Computed values

| formula | symmetry | system | method | remark | result |
|---|---|---|---|---|---|
| sapphire (Al2O3) | - | Cr_Al defect, charge +2, spin 1/2, about C1 symmetry, nucleus: Cr with 6 O at 1.68 to 1.98 Å, part of the defect and with the most spin | hybrid DFT (HSE06) | not checked against measurements | quadrupole coupling eQVzz/h of ⁵³Cr -29.7 MHz; field-gradient asymmetry η 0.17 |
| anatase (TiO2) | - | Cr_Ti defect, charge +1, spin 1/2, about Cs symmetry, nucleus: Cr with 6 O at 1.63 to 2.07 Å, part of the defect and with the most spin | hybrid DFT (HSE06) | not checked against measurements | quadrupole coupling eQVzz/h of ⁵³Cr -12.9 MHz; field-gradient asymmetry η 0.18 |
| rutile SnO2 | #136 | Cr_Sn defect, charge +1, spin 1/2, about D2h symmetry, nucleus: Cr with 6 O at 1.89 to 1.90 Å, part of the defect and with the most spin | r2SCAN on HSE06 geometries | not checked against measurements; the ground state is unsure | quadrupole coupling eQVzz/h of ⁵³Cr -29.3 MHz |
| hexagonal La2O3 | - | Cr_La defect, charge +1, spin 1, about C3v symmetry, nucleus: Cr with 4 O at 1.77 to 1.82 Å, part of the defect and with the most spin | PBEsol on HSE06 geometries | not checked against measurements | quadrupole coupling eQVzz/h of ⁵³Cr -2.50 MHz |